When amorphous indium gallium zinc oxide (In:Ga:Zn = 10:1:1 in atomic ratio) with interstitial fluorine (q = -1, In–F–In bridging fluoride, bond lengths 2.07 and 2.21 Å) is calculated with r2SCAN (remark: a learned potential made the glass), the maximum harmonic wavenumber ν̃_max of the defect atoms, host held fixed is 399 cm⁻¹ and the net atomic charge of that F from Bader analysis is -0.78 e.

We ran scalar-relativistic CCSD(T) on an isolated system of one neutral helium atom and one neutral barium atom (energies in the center-of-mass system, collision at zero impact parameter, lowest state found) (remark: not checked against measurements) and found that its classical turning point at 1000 eV is 0.2953 Å and its classical turning point at 3000 eV is 0.1715 Å.

When the gas-phase EI fragmentation SeF₂ + e⁻ → [SeF]⁺ + F + 2e⁻ is calculated with B2GP-PLYP-D3(BJ)//ωB97X-D3(BJ) (remark: not checked against measurements), the thermochemical threshold Eth(0 K) is 13.22 eV.

We ran optB86b-vdW on an antiparallel bilayer of SnS2 on ZrS2 in AbC CbA stacking (atomic planes listed from the bottom, A/B/C for anions, layers strained to share one in-plane unit cell) (remark: not checked against measurements; sensitive to the choice of valence shells) and found that its stacking energy with respect to AbC AcB is 76.19 meV per unit cell and its vdW gap d_vdW (atomic plane to atomic plane) is 3.541 Å.

When iPrOH adsorbed on bare β-Mo2N(001) (molecularly adsorbed at 0.69 per nm²) is calculated with rev-vdW-DF2 (remark: the surface is metastable, as it has a lower form), the d_min(O_ads-Mo_surf) is 2.27 Å.

When the gas-phase reaction ZrCl2(NMe2)2 → ZrCl(NMe2)2 + Cl is calculated with a collision-limit estimate on r2SCAN-D4//PBE0-D3(BJ) (remark: not checked against measurements), the log10 of an upper bound on the high-pressure rate constant in s⁻¹ at 200 °C is -39.2, the log10 of an upper bound on the high-pressure rate constant in s⁻¹ at 300 °C is -29.4 and the log10 of an upper bound on the high-pressure rate constant in s⁻¹ at 400 °C is -22.6.

We ran ωB97M-V//PBE0-D3(BJ) on the gas-phase reaction InBr → In + Br (remark: not checked against measurements; spin-orbit coupling is treated only roughly) and found that its BDE_298 is 363.7 kJ/mol, its Gibbs free energy of reaction at 298 K and 1 bar is 337 kJ/mol, its Gibbs free energy of reaction at 500 K and 1 bar is 319 kJ/mol and its Gibbs free energy of reaction at 700 K and 1 bar is 300 kJ/mol.

When an adsorbed ruthenium cluster of 5 atoms on clean IrO₂(110) (most favorable adsorption geometry found, cluster unreacted with the surface) is calculated with r2SCAN+rVV10 (remark: this method missed its lab check; may include a change of the surface itself; the thin slab distorts), the −E_form per atom of the adsorbed cluster, relative to isolated adatoms (positive = stable) is 1.10 eV, the single-atom removal energy, referenced to an isolated adatom on the surface is 1.04 eV, the formation energy per atom relative to the bulk metal is 1.27 eV, the E_bind per atom, free-atom reference (positive = stable) is 5.40 eV and the ΔE of fission into supported clusters of size 3 and 2 is 1.60 eV.

We ran r2SCAN+rVV10 with PBEsol's Born charges and ε∞ on RP-phase Sr₃Ti₂O₇ with 2 Sn_Ti per 2 f.u. (lowest arrangement found, stress-free, space group P21/m, the ideal Ruddlesden-Popper cell's axes a ≤ b, single domain at 0 K and fixed strain) (remark: this method missed its lab check) and found that its b-axis large-signal dielectric constant κ for a ±1 MV/cm field swing is 27.6, its induced polarization ΔP along b at E = 1 MV/cm is 2.36 μC/cm2 and its Wst (1 MV/cm, E ∥ b) is 1.18 J/cm³.

We ran ωB97X-D3(BJ) on gaseous ZrCp2Me⁺ (singlet, cation of: bis(cyclopentadienyl)(methyl)zirconium) and found that its ZPE correction is 5.611 eV.

We ran transition-state theory on ωB97M-V//r2SCAN+rVV10 on the reaction O-H* + Si(nPr)(OMe)3 → O-Si(nPr)(OMe)2* + MeOH (first ligand exchange) on hydroxylated m-HfO₂(1̄11), OH_t = 2.3 nm⁻² and OH_br = 2.3 nm⁻² (t = terminal, br = bridging) (cell cross-section 1.31 nm² parallel to the surface) (remark: r2SCAN+rVV10 missed its lab check on barriers; a lower path may exist) and found that its common logarithm of the rate constant in s⁻¹ for the adsorbed reactant to cross the barrier at 100 °C is 3.7, its common logarithm of the rate constant in s⁻¹ for the adsorbed reactant to cross the barrier at 200 °C is 5.7, its common logarithm of the rate constant in s⁻¹ for the adsorbed reactant to cross the barrier at 300 °C is 7.1 and its common logarithm of the rate constant in s⁻¹ for the adsorbed reactant to cross the barrier at 400 °C is 8.0.

When EtSH adsorbed on Si(111), with one H on each top Si atom (molecularly adsorbed at 0.87 per nm²) is calculated with r2SCAN+rVV10 (remark: not checked against measurements), the adsorption energy (negative if bound) is -0.25 eV.